First-principles data

KLiMgTe2 in P3m1
functional: LAK
CBM effective mass: 0.24 m_e

orthorhombic Sr2PdO4 in Cmmm
functional: DFT-LDA
CBM effective mass: 1.49 m_e